First-principles data

Q: What does r²SCAN give for titanium manganese germanide (Ti2MnGe2) (#127)?
A: The Ti 3d partial density of states at the Fermi level per eV per Ti atom is 0.84, the Mn 3d partial density of states at the Fermi level per eV per Mn atom is 0.41, the Ge 4s partial density of states at the Fermi level per eV per Ge atom is 0.006 and the Ge 4p partial density of states at the Fermi level per eV per Ge atom is 0.12.

Task: estimate the r²SCAN result for strontium rhodium boride (SrRh4B) (#191).
Answer: Sr 4d partial density of states at the Fermi level per eV per Sr atom 0.24, Rh 4d partial density of states at the Fermi level per eV per Rh atom 1.29 and B 2p partial density of states at the Fermi level per eV per B atom 0.20

Q: What does r²SCAN give for yttrium copper silicide (Y2Cu2Si3) (#63)?
A: The Y 4d partial density of states at the Fermi level per eV per Y atom is 0.36, the Cu 3d partial density of states at the Fermi level per eV per Cu atom is 0.064 and the Si 3p partial density of states at the Fermi level per eV per Si atom is 0.15.

Task: estimate the r²SCAN+rVV10 result for chromium molybdenum telluride (CrMoTe4) (#1).
Answer: Cr 3d partial density of states at the Fermi level per eV per Cr atom 0.24, Mo 4d partial density of states at the Fermi level per eV per Mo atom 0.66, Te 5s partial density of states at the Fermi level per eV per Te atom 0.010 and Te 5p partial density of states at the Fermi level per eV per Te atom 0.29

Q: What does r²SCAN give for the Mo-Ni-Ir compound MoNiIr2 (#59)?
A: The Mo 4d partial density of states at the Fermi level per eV per Mo atom is 0.40, the Ni 3d partial density of states at the Fermi level per eV per Ni atom is 0.83 and the Ir 5d partial density of states at the Fermi level per eV per Ir atom is 0.62.

Q: What does r²SCAN+rVV10 give for Sr2InPbP (P21/m)?
A: The Sr 4d partial density of states at the Fermi level per eV per Sr atom is 0.037, the In 5s partial density of states at the Fermi level per eV per In atom is 0.005, the In 5p partial density of states at the Fermi level per eV per In atom is 0.051, the Pb 6s partial density of states at the Fermi level per eV per Pb atom is 0.00, the Pb 6p partial density of states at the Fermi level per eV per Pb atom is 0.017 and the P 3p partial density of states at the Fermi level per eV per P atom is 0.009.

Task: estimate the r²SCAN result for the Y-Mg-Fe compound YMgFe (#63).
Answer: Y 4d partial density of states at the Fermi level per eV per Y atom 0.67 and Fe 3d partial density of states at the Fermi level per eV per Fe atom 0.56

Q: What does r²SCAN give for scandium tin antimonide (Sc5Sn2Sb2) (#64)?
A: The Sc 3d partial density of states at the Fermi level per eV per Sc atom is 0.90, the Sn 5s partial density of states at the Fermi level per eV per Sn atom is 0.007, the Sn 5p partial density of states at the Fermi level per eV per Sn atom is 0.090, the Sb 5s partial density of states at the Fermi level per eV per Sb atom is 0.004 and the Sb 5p partial density of states at the Fermi level per eV per Sb atom is 0.038.

Q: What does r²SCAN give for yttrium scandium tin boride (YSc2SnB) (#123)?
A: The Y 4d partial density of states at the Fermi level per eV per Y atom is 0.24, the Sc 3d partial density of states at the Fermi level per eV per Sc atom is 0.29, the Sn 5s partial density of states at the Fermi level per eV per Sn atom is 0.001, the Sn 5p partial density of states at the Fermi level per eV per Sn atom is 0.029 and the B 2p partial density of states at the Fermi level per eV per B atom is 0.18.

Task: estimate the r²SCAN result for the Ti-Ta-Cu compound Ti2TaCu (#123).
Answer: Ti 3d partial density of states at the Fermi level per eV per Ti atom 1.38, Ta 5d partial density of states at the Fermi level per eV per Ta atom 0.52 and Cu 3d partial density of states at the Fermi level per eV per Cu atom 0.12

Q: What does r²SCAN give for nickel palladium boride (Ni2PdB) (#63)?
A: The Ni 3d partial density of states at the Fermi level per eV per Ni atom is 0.74, the Pd 4d partial density of states at the Fermi level per eV per Pd atom is 0.35 and the B 2p partial density of states at the Fermi level per eV per B atom is 0.27.

Q: What does r²SCAN+rVV10 give for BaInGe2Se6 (C2/c)?
A: The Ba 5d partial density of states at the Fermi level per eV per Ba atom is 0.060, the In 5s partial density of states at the Fermi level per eV per In atom is 0.23, the In 5p partial density of states at the Fermi level per eV per In atom is 0.023, the Ge 4s partial density of states at the Fermi level per eV per Ge atom is 0.19, the Ge 4p partial density of states at the Fermi level per eV per Ge atom is 0.13 and the Se 4p partial density of states at the Fermi level per eV per Se atom is 0.19.